Relaxed structures from a DFT study of an N vacancy near the interface of Si3N4 on the polar faces of GaN

They can include metastable forms and reference structures, such as a clean host or a free molecule. Learned potentials proposed many of the starting structures, and made any amorphous part.

A periodic cell (Ga75H21N145Si50, charge +1), relaxed in r2SCAN:
291
Lattice="11.4786 0 0 -0.4415 11.4701 0 -0.2932 -0.2245 23.9293" pbc="T T T"
N 10.188 1.249 0.479
N 9.184 4.386 0.742
N 7.027 1.942 0.794
N 6.126 4.947 0.761
N -0.013 6.525 0.802
N 10.569 9.607 0.834
N 1.731 0.423 0.885
N 3.886 2.697 0.859
N 0.788 3.563 0.891
N 3.063 5.776 0.903
N 8.317 7.346 0.943
N 2.198 8.85 0.901
N 7.452 10.394 0.913
N 5.275 8.061 0.966
N 4.358 11.181 1.01
Ga 8.763 2.5 1.288
Ga 9.269 10.955 1.317
Ga 0.438 1.677 1.388
Ga 5.728 3.146 1.448
Ga 4.759 6.253 1.444
Ga 1.776 7.012 1.445
Ga 10.15 7.817 1.44
Ga 0.863 10.171 1.431
Ga 6.642 0.274 1.544
Ga 2.602 4.086 1.501
Ga 10.946 4.821 1.536
Ga 7.845 5.55 1.488
Ga 7.017 8.622 1.545
Ga 3.365 0.944 1.587
Ga 3.941 9.323 1.564
N 8.801 2.501 3.297
N 9.231 10.935 3.299
N 0.371 1.732 3.364
N 5.673 3.247 3.395
N 2.586 3.995 3.439
N 10.97 4.795 3.442
N 7.878 5.545 3.404
N 4.828 6.308 3.412
N 1.706 7.085 3.417
N 10.105 7.845 3.381
N 0.828 10.122 3.401
N 6.577 0.192 3.458
N 3.48 0.96 3.496
N 7.02 8.621 3.456
N 3.92 9.367 3.47
Ga 1.68 0.444 4.04
Ga 10.101 1.233 4.007
Ga 7.034 1.998 4.012
Ga 0.819 3.493 4.045
Ga 9.207 4.259 4.03
Ga 6.111 5.025 4.046
Ga 3.038 5.803 4.017
Ga 8.349 7.334 4.042
Ga 10.539 9.648 4.003
Ga 7.489 10.413 4.044
Ga 3.918 2.748 4.08
Ga -0.048 6.588 4.053
Ga 5.25 8.08 4.071
Ga 2.13 8.861 4.064
Ga 4.367 11.158 4.091
N 1.688 0.462 5.998
N 10.095 1.228 5.97
N 7.011 1.992 5.965
N 3.911 2.753 6.016
N 0.817 3.508 5.991
N 9.207 4.275 5.971
N 6.117 5.032 5.982
N 3.026 5.805 5.973
N -0.069 6.585 5.994
N 8.339 7.346 5.976
N 5.237 8.098 6.003
N 2.132 8.882 6.004
N 10.53 9.656 5.957
N 7.464 10.415 5.983
N 4.354 11.168 6.025
Ga 6.569 0.211 6.619
Ga 3.451 0.971 6.636
Ga 0.378 1.735 6.647
Ga 8.767 2.494 6.612
Ga 5.68 3.25 6.621
Ga 2.58 4.029 6.626
Ga 10.979 4.79 6.605
Ga 7.882 5.56 6.583
Ga 4.788 6.305 6.608
Ga 1.711 7.086 6.602
Ga 10.1 7.884 6.609
Ga 7.008 8.628 6.593
Ga 3.903 9.376 6.616
Ga 0.807 10.156 6.642
Ga 9.222 10.919 6.629
N 7.872 5.582 8.514
N 1.707 7.093 8.536
N 6.997 8.641 8.528
N 6.546 0.206 8.574
N 3.445 0.981 8.588
N 0.38 1.74 8.612
N 8.752 2.505 8.558
N 5.666 3.248 8.566
N 2.571 4.027 8.576
N 10.983 4.8 8.554
N 4.784 6.301 8.55
N 10.099 7.92 8.554
N 3.895 9.371 8.551
N 0.81 10.165 8.606
N 9.21 10.924 8.582
Ga 9.194 4.314 9.128
Ga -0.069 6.614 9.13
Ga 8.33 7.369 9.128
Ga 5.236 8.096 9.129
Ga 10.08 1.239 9.204
Ga 6.987 1.987 9.203
Ga 3.893 2.764 9.218
Ga 0.822 3.528 9.242
Ga 6.123 5.033 9.159
Ga 3.007 5.814 9.188
Ga 2.133 8.866 9.192
Ga 7.441 10.409 9.19
Ga 4.317 11.155 9.169
Ga 1.704 0.463 9.278
Ga 10.535 9.69 9.282
N 9.174 4.361 11.048
N -0.091 6.655 11.047
N 8.331 7.398 11.042
N 10.05 1.263 11.139
N 6.126 5.009 11.104
N 2.992 5.821 11.127
N 5.246 8.071 11.058
N 2.143 8.839 11.131
N 4.269 11.116 11.109
N 6.975 1.97 11.172
N 3.885 2.779 11.176
N 0.807 3.548 11.236
N 7.421 10.412 11.153
N 1.717 0.464 11.266
N 10.538 9.763 11.308
Ga 10.935 4.886 11.632
Ga 6.471 0.159 11.718
Ga 8.756 2.586 11.686
Ga 7.852 5.645 11.707
Ga 4.782 6.285 11.671
Ga 10.071 7.923 11.736
Ga 6.989 8.612 11.697
Ga 3.921 9.299 11.705
Ga 3.495 0.989 11.823
Ga 0.334 1.736 11.844
Ga 5.66 3.249 11.766
Ga 1.65 7.067 11.762
Ga 2.579 4.077 11.893
Ga 0.924 10.118 11.926
Ga 9.111 11.023 11.861
H 0.169 1.544 13.379
N 6.064 -0.05 13.549
H 3.922 1.207 13.456
N 8.906 2.99 13.533
N 10.752 5.22 13.557
N 8.035 5.803 13.629
N 4.982 6.16 13.565
N 9.957 7.843 13.643
N 6.968 8.34 13.598
N 1.357 7.157 13.679
N 4.05 8.721 13.68
N 5.546 3.189 13.839
N 2.913 4.31 13.763
N 1.575 9.868 13.805
N 8.962 0.041 13.908
H -0.059 4.556 13.98
H 4.241 9.668 14.045
H 6.514 3.428 14.083
Si 9.111 4.605 14.068
Si -0.248 6.843 14.224
Si 8.356 7.437 14.151
Si 5.478 7.658 14.168
Si 4.515 4.71 14.293
H 0.392 2.702 14.4
Si 2.369 8.36 14.361
Si 5.488 1.332 14.474
H 9.286 11.023 14.451
Si 6.924 11.201 14.625
Si 8.767 1.748 14.67
Si 0.799 10.664 15.027
N 0.509 3.427 15.115
N 7.179 1.408 15.238
Si 2.142 3.915 15.221
N 1.444 0.851 15.428
N 10.573 10.684 15.478
N 9.172 4.351 15.737
N 3.34 2.75 15.802
N 4.596 0.515 15.88
N 10.017 1.864 15.894
N 5.69 7.679 15.886
N 8.402 7.82 15.886
N 4.655 4.898 16.018
N -0.409 6.733 15.971
N 2.806 7.981 16.02
N 6.616 10.259 16.019
Si 10.578 3.474 16.149
Si -0.195 0.798 16.196
Si 2.941 1.195 16.218
H 8.985 5.119 16.363
N 1.951 5.21 16.395
Si 7.003 8.622 16.478
N 1.175 9.978 16.56
H 6.587 2.223 16.762
Si 4.575 3.39 16.826
Si 9.777 7.496 16.845
Si 4.345 7.898 16.849
Si 5.162 10.898 16.857
Si 0.5 5.711 17.11
Si -0.44 10.133 17.073
Si 3.432 5.365 17.201
Si 2.469 9.224 17.215
N 4.185 9.591 17.323
N 5.925 2.614 17.463
N 11.079 4.16 17.607
N 10.18 8.904 17.781
N 11.239 0.193 17.862
N 2.502 1.304 17.878
H 6.889 6.026 17.957
N 9.479 6.396 18.112
N 4.053 6.676 18.09
H 1.758 0.682 18.176
N 3.603 3.926 18.178
N 6.941 8.818 18.234
H 9.43 1.932 18.283
N 6.46 0.141 18.354
N 0.685 6.706 18.508
N 2.024 8.927 18.787
Si 5.971 1.712 18.908
Si 2.805 2.624 18.914
Si 8.053 5.944 18.862
Si 7.06 10.392 18.985
Si 10.2 3.777 19.121
N 9.928 2.056 19.173
Si 10.726 6.416 19.344
N 8.496 4.387 19.423
Si 10.63 0.451 19.542
Si 10.062 9.179 19.46
Si 1.816 7.457 19.647
N 8.767 10.564 19.69
N 4.261 1.909 19.799
Si 4.301 6.155 19.813
Si 6.568 8.064 19.808
N -0.216 10.275 20.009
N 1.657 3.028 20.136
N -0.385 4.905 20.082
N 5.472 4.803 20.159
N 2.583 5.916 20.228
Si 1.759 9.988 20.156
N 6.58 2.473 20.316
N 7.693 6.904 20.291
N 4.977 7.712 20.339
N 10.218 7.719 20.317
N 3.683 10.386 20.261
Si 7.237 4.041 20.503
N 6.522 9.745 20.549
N 2.127 0.287 20.576
Si 5.017 3.226 20.725
Si 1.28 4.71 20.703
Si 3.794 0.463 20.762
Si 4.753 9.322 21.012
H -0.356 10.285 21.023
N 1.666 8.487 21.061
Si 1.199 1.582 21.174
N 11.065 0.967 21.282
Si 8.061 10.22 21.415
Si 8.983 7.355 21.483
H 1.123 8.177 21.876
N 8.519 0.34 22.111
N 7.387 4.268 22.224
N 8.633 8.868 22.164
N 4.553 3.471 22.349
N 4.105 0.813 22.437
N 0.852 4.909 22.388
H 5.405 6.011 22.531
N 9.558 6.005 22.452
Si 9.908 1.342 22.568
N 1.725 2.291 22.648
N 10.182 3.098 22.578
H 7.701 0.602 22.665
N 4.744 9.535 22.662
Si 9.006 4.407 22.91
Si 5.787 4.651 22.948
Si -0.129 6.419 22.892
Si 3.436 2.332 23.086
Si 0.443 3.436 23.098
Si 4.148 10.906 23.269
H 10.236 9.313 23.74
H 1.938 8.579 23.81
H 7.071 10.076 23.832
H 8.028 7.171 23.856
H 4.954 7.989 23.881

A periodic cell (Ga75H21N145Si50, charge +3), relaxed in r2SCAN:
291
Lattice="11.4786 0 0 -0.4415 11.4701 0 -0.2932 -0.2245 23.9293" pbc="T T T"
H 7.304 10.392 0.094
N 10.194 1.242 0.49
N 0.061 6.646 0.529
N 9.191 4.409 0.698
N 6.128 4.947 0.737
N 7 1.908 0.765
N 3.868 2.704 0.838
N 3.084 5.786 0.843
N 2.226 8.892 0.835
N 10.59 9.644 0.808
N 1.735 0.449 0.873
N 0.786 3.589 0.86
N 8.333 7.352 0.925
N 5.309 8.087 0.909
N 4.438 11.189 0.933
N 7.494 10.412 1.083
Ga 8.759 2.506 1.272
Ga 0.448 1.698 1.399
Ga 5.715 3.153 1.43
Ga 10.967 4.894 1.437
Ga 4.772 6.263 1.423
Ga 1.817 7.046 1.365
Ga 10.165 7.847 1.361
Ga 0.886 10.199 1.422
Ga 9.306 10.974 1.384
Ga 3.391 0.931 1.545
Ga 2.61 4.107 1.479
Ga 7.846 5.562 1.457
Ga 3.974 9.357 1.504
Ga 7.046 8.613 1.587
Ga 6.674 0.285 1.665
N 8.803 2.504 3.276
N 1.717 7.098 3.347
N 10.129 7.852 3.319
N 9.259 10.942 3.346
N 0.378 1.749 3.365
N 5.682 3.251 3.377
N 2.596 4.007 3.415
N 10.985 4.838 3.352
N 7.886 5.55 3.375
N 4.835 6.32 3.385
N 3.942 9.379 3.418
N 0.845 10.133 3.386
N 6.587 0.206 3.539
N 3.497 0.957 3.465
N 7.032 8.617 3.484
Ga 1.696 0.456 4.034
Ga 10.114 1.247 4.024
Ga 7.041 2.024 4.045
Ga 0.825 3.519 4.018
Ga 9.226 4.275 3.99
Ga 6.119 5.034 4.031
Ga 3.044 5.815 3.995
Ga -0.029 6.609 4.026
Ga 8.376 7.33 4.03
Ga 2.151 8.866 4.035
Ga 10.566 9.642 4.007
Ga 3.923 2.748 4.064
Ga 5.255 8.086 4.07
Ga 7.51 10.408 4.079
Ga 4.363 11.158 4.108
N 9.225 4.272 5.941
N 1.698 0.46 6
N 10.105 1.228 5.987
N 7.021 1.997 5.987
N 3.915 2.747 6.007
N 0.821 3.51 5.975
N 6.124 5.031 5.968
N 3.033 5.805 5.955
N -0.054 6.583 5.97
N 8.358 7.34 5.966
N 5.24 8.097 6
N 2.146 8.877 5.981
N 10.547 9.646 5.961
N 7.476 10.408 6.01
N 4.355 11.161 6.038
Ga 6.574 0.206 6.63
Ga 3.459 0.969 6.648
Ga 0.39 1.734 6.649
Ga 8.779 2.499 6.62
Ga 5.681 3.254 6.625
Ga 2.587 4.028 6.614
Ga 10.988 4.793 6.596
Ga 7.894 5.553 6.571
Ga 4.795 6.302 6.605
Ga 1.722 7.086 6.598
Ga 10.113 7.875 6.614
Ga 7.017 8.614 6.597
Ga 3.908 9.367 6.63
Ga 0.825 10.147 6.641
Ga 9.237 10.909 6.638
N 7.882 5.563 8.506
N 4.79 6.287 8.55
N 1.715 7.082 8.538
N 6.999 8.62 8.535
N 6.548 0.19 8.588
N 3.449 0.965 8.61
N 8.759 2.493 8.573
N 5.666 3.237 8.57
N 2.575 4.013 8.578
N 10.99 4.787 8.556
N 10.108 7.903 8.563
N 3.895 9.355 8.566
N 0.821 10.146 8.62
N 9.218 10.906 8.597
N 0.389 1.721 8.65
Ga 9.199 4.303 9.136
Ga -0.056 6.602 9.139
Ga 8.334 7.35 9.13
Ga 5.236 8.08 9.143
Ga 10.07 1.216 9.206
Ga 6.985 1.973 9.209
Ga 3.9 2.752 9.232
Ga 0.83 3.525 9.231
Ga 6.131 5.021 9.161
Ga 3.016 5.801 9.191
Ga 2.14 8.846 9.223
Ga 7.442 10.387 9.198
Ga 4.323 11.133 9.193
Ga 1.722 0.429 9.288
Ga 10.545 9.672 9.297
N 8.332 7.374 11.047
N 9.181 4.336 11.06
N 6.136 4.988 11.108
N 2.998 5.787 11.134
N -0.075 6.626 11.061
N 5.236 8.05 11.076
N 4.263 11.086 11.138
N 10.045 1.225 11.185
N 6.977 1.947 11.18
N 3.89 2.754 11.194
N 2.139 8.811 11.171
N 7.421 10.384 11.163
N 0.806 3.514 11.299
N 10.546 9.739 11.329
N 1.722 0.42 11.362
Ga 10.925 4.875 11.65
Ga 6.474 0.133 11.736
Ga 0.339 1.688 11.673
Ga 8.742 2.57 11.702
Ga 7.856 5.625 11.722
Ga 4.791 6.259 11.681
Ga 10.073 7.893 11.732
Ga 6.983 8.582 11.707
Ga 5.671 3.233 11.786
Ga 1.667 7.028 11.798
Ga 3.916 9.267 11.757
Ga 3.523 0.971 11.872
Ga 2.606 4.054 11.915
Ga 9.1 10.962 11.901
Ga 0.915 10.046 12.017
H 3.986 1.209 13.491
N 8.928 2.948 13.547
N 6.079 -0.065 13.563
H -0.139 1.23 13.6
N 10.768 5.199 13.599
N 8.072 5.778 13.642
N 4.99 6.122 13.573
N 9.974 7.83 13.636
N 6.96 8.298 13.604
N 1.391 7.038 13.72
N 4.033 8.656 13.746
N 2.91 4.274 13.789
N 8.962 -0.034 13.947
N 5.568 3.182 13.858
N 1.541 9.694 13.903
H 0.03 4.622 13.971
H 6.533 3.434 14.097
Si 9.12 4.562 14.094
H 4.206 9.598 14.129
H 0.344 3.067 14.156
Si -0.238 6.844 14.245
Si 8.371 7.427 14.153
Si 5.474 7.618 14.191
Si 4.524 4.684 14.318
Si 5.509 1.313 14.497
Si 2.363 8.25 14.453
H 9.269 10.964 14.503
Si 8.767 1.705 14.697
Si 6.908 11.165 14.661
N 1.798 0.773 15.097
Si 0.086 1.126 15.147
N 0.568 3.175 15.145
Si 0.985 10.577 15.171
N 7.192 1.384 15.263
Si 2.2 3.857 15.264
N 10.767 10.896 15.559
N 10.085 1.784 15.837
N 3.432 2.746 15.819
N 9.18 4.311 15.764
N 4.649 0.464 15.919
N 5.653 7.671 15.908
N 8.421 7.871 15.858
N 4.645 4.926 16.043
N -0.395 6.776 15.983
N 6.565 10.226 16.041
Si 3.051 1.168 16.182
Si 10.551 3.39 16.177
N 2.736 7.974 16.165
H 9.089 5.125 16.361
N 1.918 5.16 16.419
Si 6.993 8.601 16.461
H 6.58 2.202 16.79
Si 9.802 7.605 16.841
N 1.274 10.101 16.785
Si 4.608 3.425 16.873
Si 4.32 7.905 16.899
Si 5.148 10.852 16.942
Si 0.468 5.724 17.121
Si 3.41 5.38 17.223
Si -0.388 10.384 17.193
N 5.934 2.606 17.495
Si 2.423 9.165 17.516
N 4.15 9.548 17.494
N 11.079 4.15 17.581
N 2.437 1.355 17.782
H 6.827 5.979 17.799
N 10.24 9.02 17.775
N 9.417 6.405 18.007
H 1.615 0.804 18.052
N 4.035 6.687 18.134
N 3.596 3.945 18.198
N 6.976 8.783 18.194
H 9.094 1.962 18.299
N 6.481 0.124 18.371
N 0.594 6.722 18.546
N 0.253 -0.113 18.624
Si 7.974 5.92 18.723
Si 5.949 1.678 18.933
Si 2.784 2.615 18.866
Si 7.172 10.397 18.942
N 9.809 2.086 19.017
Si 10.114 3.808 19.037
N 1.781 8.988 19.19
N 8.421 4.379 19.324
Si 10.573 6.436 19.317
N 8.814 10.709 19.401
Si 9.917 9.265 19.493
Si 10.385 0.579 19.577
Si 6.529 8.015 19.719
N 4.194 1.896 19.792
Si 4.251 6.203 19.847
Si 0.92 10.438 19.769
Si 1.524 7.351 19.916
N 11.002 4.899 20.038
N 1.584 3.016 20.06
N 5.406 4.813 20.169
N 7.513 6.741 20.215
N 9.844 7.704 20.184
N 6.531 2.501 20.323
N 2.537 5.918 20.256
N 3.933 10.486 20.311
Si 7.155 4.109 20.449
N 4.946 7.764 20.405
N 6.647 9.648 20.418
N 2.07 0.302 20.58
Si 1.215 4.667 20.609
Si 4.958 3.221 20.708
N -0.351 9.78 20.676
Si 3.748 0.417 20.765
Si 4.957 9.45 20.963
Si 1.135 1.616 21.118
N 10.977 0.963 21.223
Si 8.748 7.289 21.429
H 10.788 10.418 21.383
N 0.67 7.4 21.529
H 0.149 8.295 21.478
Si 7.391 10.02 21.972
N 8.418 0.215 22.213
N 7.367 4.311 22.186
N 4.51 3.489 22.339
N 0.816 4.831 22.312
N 9.586 5.986 22.33
N 8.297 8.663 22.309
N 4.075 0.842 22.43
H 5.371 6.032 22.526
H 7.617 0.746 22.573
Si 9.839 1.264 22.589
N 1.677 2.273 22.603
N 10.138 3.041 22.558
Si -0.129 6.245 22.637
N 5.587 10.05 22.553
Si 8.984 4.389 22.858
Si 5.758 4.666 22.919
Si 3.398 2.346 23.067
Si 0.399 3.378 23.076
Si 4.555 11.189 23.25
H 1.939 8.665 23.742
H 10.237 9.41 23.717
H 7.992 7.287 23.844
H 5.068 7.905 23.821

A periodic cell (Ga75H21N145Si50, charge +3), relaxed in r2SCAN:
291
Lattice="11.4786 0 0 -0.4415 11.4701 0 -0.2932 -0.2245 23.9293" pbc="T T T"
H 7.206 10.311 0.106
N 10.165 1.188 0.395
N 0.051 6.612 0.536
N 6.755 1.648 0.565
N 9.151 4.345 0.669
N 6.111 4.891 0.741
N 1.711 0.42 0.833
N 3.798 2.715 0.839
N 0.754 3.559 0.84
N 3.063 5.767 0.829
N 2.209 8.867 0.814
N 10.576 9.6 0.786
N 8.319 7.295 0.92
N 5.294 8.062 0.892
N 4.446 11.198 0.94
Ga 8.712 2.403 1.141
N 7.471 10.35 1.08
Ga 9.286 10.918 1.349
Ga 0.421 1.662 1.363
Ga 5.634 3.097 1.4
Ga 10.937 4.85 1.43
Ga 4.742 6.243 1.433
Ga 1.807 7.032 1.372
Ga 10.151 7.809 1.361
Ga 3.962 9.38 1.442
Ga 0.87 10.171 1.403
Ga 3.373 0.89 1.515
Ga 2.563 4.104 1.493
Ga 7.826 5.507 1.462
Ga 7.034 8.551 1.593
Ga 6.626 0.126 1.793
N 8.733 2.447 3.158
N 0.343 1.726 3.326
N 5.667 3.204 3.332
N 10.954 4.807 3.334
N 1.697 7.075 3.342
N 10.108 7.823 3.31
N 9.238 10.906 3.313
N 3.467 0.936 3.444
N 2.569 3.991 3.414
N 7.863 5.516 3.367
N 4.814 6.293 3.381
N 3.927 9.359 3.381
N 0.828 10.11 3.363
N 7.015 8.581 3.484
N 6.576 0.169 3.618
Ga 1.667 0.436 4.019
Ga 10.079 1.215 3.981
Ga 0.797 3.491 4.01
Ga 9.195 4.227 3.954
Ga 6.095 5.001 4.02
Ga 3.021 5.796 4.007
Ga -0.049 6.582 4.022
Ga 8.361 7.295 4.035
Ga 2.139 8.848 4.021
Ga 10.555 9.616 3.997
Ga 7.016 2 4.055
Ga 3.893 2.72 4.053
Ga 5.228 8.069 4.066
Ga 7.515 10.358 4.107
Ga 4.314 11.127 4.119
N 10.08 1.216 5.941
N 9.208 4.244 5.903
N 10.534 9.632 5.945
N 1.679 0.449 5.976
N 7.006 1.988 5.98
N 3.903 2.736 5.988
N 0.805 3.497 5.953
N 6.107 5.012 5.952
N 3.018 5.795 5.953
N -0.068 6.568 5.958
N 8.345 7.319 5.962
N 5.225 8.084 5.993
N 2.134 8.865 5.966
N 7.469 10.385 6.021
N 4.333 11.146 6.039
Ga 6.559 0.19 6.628
Ga 3.436 0.96 6.649
Ga 0.369 1.723 6.634
Ga 8.769 2.482 6.618
Ga 5.663 3.241 6.63
Ga 2.57 4.016 6.612
Ga 10.971 4.776 6.587
Ga 7.882 5.528 6.563
Ga 4.781 6.289 6.607
Ga 1.707 7.077 6.6
Ga 10.102 7.862 6.613
Ga 7.004 8.592 6.606
Ga 3.891 9.352 6.637
Ga 0.813 10.138 6.637
Ga 9.232 10.901 6.639
N 10.981 4.787 8.536
N 7.875 5.559 8.495
N 4.784 6.286 8.548
N 1.709 7.086 8.536
N 6.994 8.617 8.537
N 6.544 0.19 8.579
N 3.44 0.969 8.598
N 0.382 1.725 8.604
N 8.755 2.492 8.558
N 5.659 3.235 8.568
N 2.569 4.016 8.564
N 10.103 7.901 8.555
N 3.888 9.353 8.568
N 0.816 10.149 8.605
N 9.218 10.909 8.587
Ga 9.198 4.301 9.135
Ga -0.062 6.597 9.14
Ga 8.332 7.347 9.132
Ga 5.232 8.079 9.15
Ga 10.084 1.226 9.215
Ga 6.986 1.974 9.209
Ga 3.888 2.755 9.232
Ga 0.822 3.515 9.243
Ga 6.125 5.02 9.164
Ga 3.007 5.8 9.197
Ga 2.129 8.853 9.227
Ga 7.443 10.391 9.194
Ga 4.314 11.139 9.187
Ga 1.7 0.445 9.297
Ga 10.544 9.674 9.293
N 8.337 7.386 11.048
N 9.183 4.35 11.055
N 6.134 4.999 11.11
N 2.998 5.808 11.142
N -0.073 6.641 11.061
N 5.244 8.062 11.082
N 4.273 11.101 11.131
N 10.058 1.249 11.152
N 6.98 1.96 11.178
N 3.887 2.771 11.194
N 0.814 3.535 11.24
N 2.139 8.833 11.18
N 7.427 10.399 11.16
N 1.72 0.443 11.299
N 10.55 9.747 11.325
Ga 10.945 4.873 11.647
Ga 6.48 0.148 11.732
Ga 8.762 2.573 11.695
Ga 7.859 5.635 11.719
Ga 4.79 6.271 11.689
Ga 10.082 7.905 11.742
Ga 6.994 8.599 11.711
Ga 3.922 9.286 11.745
Ga 3.501 0.979 11.839
Ga 5.667 3.24 11.78
Ga 1.664 7.051 11.804
Ga 0.34 1.727 11.866
Ga 2.583 4.068 11.92
Ga 9.119 11.003 11.865
Ga 0.922 10.104 11.996
H 0.185 1.561 13.406
H 3.945 1.198 13.487
N 8.918 2.973 13.545
N 6.079 -0.058 13.566
N 10.77 5.206 13.582
N 8.055 5.802 13.642
N 5 6.148 13.585
N 9.983 7.833 13.65
N 6.975 8.333 13.618
N 1.388 7.12 13.734
N 4.047 8.697 13.746
N 2.918 4.308 13.803
N 8.978 0.012 13.949
N 5.557 3.184 13.862
N 1.576 9.815 13.938
H -0.035 4.544 13.99
H 6.527 3.422 14.1
Si 9.121 4.591 14.075
H 4.237 9.646 14.104
Si 8.38 7.441 14.158
Si 5.486 7.646 14.191
Si 4.527 4.704 14.316
Si -0.232 6.834 14.251
H 0.434 2.704 14.429
Si 5.498 1.319 14.49
Si 2.38 8.322 14.453
H 9.292 10.991 14.479
Si 8.785 1.73 14.684
Si 6.924 11.193 14.657
N 0.543 3.407 15.17
Si 0.871 10.607 15.198
N 7.195 1.401 15.26
Si 2.167 3.921 15.275
N 1.499 0.816 15.479
N 10.641 10.664 15.614
N 9.174 4.34 15.747
N 3.375 2.745 15.837
N 4.616 0.477 15.918
N 10.045 1.848 15.901
N 5.686 7.69 15.914
N 8.438 7.876 15.883
N 4.664 4.91 16.049
N -0.391 6.761 16.008
N 6.585 10.256 16.053
Si -0.139 0.819 16.215
Si 2.998 1.18 16.243
Si 10.582 3.466 16.154
N 2.803 7.976 16.154
H 9.025 5.137 16.349
N 1.959 5.202 16.49
Si 7.016 8.627 16.47
H 6.597 2.186 16.778
Si 4.611 3.397 16.847
N 1.241 10.002 16.829
Si 9.803 7.569 16.867
Si 4.371 7.907 16.918
Si 5.149 10.871 16.933
Si 0.479 5.719 17.152
Si -0.406 10.198 17.224
Si 3.465 5.37 17.258
N 5.953 2.604 17.486
Si 2.457 9.108 17.485
N 4.175 9.565 17.532
N 11.043 4.187 17.611
N 2.571 1.26 17.906
H 6.807 6.079 17.857
N 10.262 8.92 17.878
N -0.165 0.313 17.957
H 1.736 0.73 18.141
N 9.411 6.446 18.091
N 3.653 3.915 18.218
N 4.116 6.677 18.161
N 6.976 8.81 18.213
H 8.951 2.137 18.288
N 6.496 0.141 18.401
N 0.587 6.698 18.584
Si 7.949 6.017 18.782
Si 5.992 1.711 18.936
Si 2.844 2.6 18.899
Si 7.217 10.41 18.943
Si 10.059 3.882 19.045
N 9.608 2.197 19.069
N 2.038 8.767 19.183
Si 10.332 0.686 19.371
N 8.391 4.478 19.364
Si 10.574 6.474 19.383
N 8.883 10.686 19.445
Si 10.062 9.293 19.546
N 4.261 1.891 19.85
Si 6.493 8.097 19.754
Si 4.278 6.218 19.877
Si 1.585 7.249 19.894
N 1.603 3.032 20.029
N 10.985 4.916 20.079
N 5.443 4.847 20.198
Si 1.731 10.156 20.177
N 6.569 2.526 20.349
N 2.573 5.853 20.26
N 7.523 6.867 20.264
N 9.932 7.786 20.31
N 0 9.966 20.344
N 6.549 9.746 20.417
Si 7.159 4.149 20.469
N 4.923 7.815 20.478
N 2.132 0.382 20.555
Si 1.213 4.651 20.608
Si 4.985 3.256 20.738
N 3.51 10.323 20.7
Si 3.774 0.525 20.939
Si 1.128 1.643 21.048
H -0.328 10.71 20.966
N 10.989 1.002 21.066
Si 4.909 9.491 21.106
N 0.744 7.395 21.548
Si 8.743 7.397 21.476
H 0.193 8.249 21.493
H 7.704 0.971 21.637
N 8.415 0.352 22.042
Si 7.366 10.163 21.953
N 7.357 4.341 22.198
N 4.477 3.584 22.341
N 0.819 4.83 22.314
N 8.268 8.796 22.311
N 9.573 6.034 22.351
N 4.171 0.98 22.513
Si 9.841 1.291 22.471
N 10.134 3.056 22.513
N 5.637 10.348 22.532
N 1.656 2.279 22.562
H 5.413 6.097 22.58
Si -0.123 6.24 22.651
Si 8.977 4.411 22.844
Si 5.749 4.707 22.929
Si 3.363 2.426 23.067
Si 0.385 3.374 23.057
Si 5.353 0.181 23.459
H 1.916 8.63 23.722
H 10.214 9.372 23.695
H 7.965 7.21 23.841
H 5.063 7.844 23.804
